When the etch step (*O)2SiF2 + HF(g) + HF(g) → (*O)SiF3 + *OH + HF(g) (HF breaking the Si-O back bond, with a second HF as the proton's relay) on SiO₂(0001) (α-quartz) with a surface hydroxyl density of 9.7 nm⁻² in the form of geminal silanols (surface unit cell of 1.44 nm²) is calculated with r2SCAN+rVV10 (remark: not checked against measurements), the initial-state coadsorption energy E_coads for both molecules (negative values indicate binding) is -1.21 eV, the reaction energy from the separated reactants to the separated products is -0.09 eV, the lowest reaction energy found among the sites, separated reactants to separated products is -0.45 eV and the reaction energy with products still adsorbed, relative to the separated reactants is -0.54 eV.